Calculated properties

At the r2SCAN meta-GGA level, Ga on Ru's site in amorphous Ru50Zr50 (mean over sites) (remark: not checked against measurements; a learned potential made the glass; some hops differ from the host atom's; sites were chosen for an easy hop of the host's atom) shows a binding energy to a neighbouring Ru vacancy (positive if they attract) of -0.11 eV.
According to RPBE on r²SCAN geometries, Bi_Ru in a-Ru37Ta37N26 (site-averaged) (remark: not checked against measurements; a learned potential made the glass; only 1 site gave a value; sites were chosen for an easy hop of the host's atom) has a binding energy to a neighbouring Ru vacancy (positive if they attract) of 0.12 eV.
According to r2SCAN meta-GGA, Pt_Ru in a-Ru50Zr50 (site-averaged) (remark: not checked against measurements; a learned potential made the glass; sites were chosen for an easy hop of the host's atom) has a binding energy to a neighbouring Ru vacancy (positive if they attract) of 0.05 eV and a barrier to hop into a neighbouring Ru vacancy of 1.00 eV.
At the r2SCAN meta-GGA level, P_Ru in a-Ru50Zr50 (site-averaged) (remark: not checked against measurements; a learned potential made the glass; sites were chosen for an easy hop of the host's atom) shows a binding energy to a neighbouring Ru vacancy (positive if they attract) of 0.25 eV and a barrier to hop into a neighbouring Ru vacancy of 0.90 eV.